Computed values

Cd2N2SeS5 (P1)
functional: optB88-vdW
remark: doubtful: it includes the strain energy of another functional's geometry
energy of mixing from CdNSe3 and CdNS3 in the R-3 structure: -1.252 meV/atom

CdNSe2S (P-1)
functional: optB88-vdW
remark: doubtful: it includes the strain energy of another functional's geometry
energy of mixing from CdNSe3 and CdNS3 in the R-3 structure: -6.225 meV/atom

Cd2N2Se3S3 (P1)
functional: optB88-vdW
remark: doubtful: it includes the strain energy of another functional's geometry
energy of mixing from CdNSe3 and CdNS3 in the R-3 structure: -4.215 meV/atom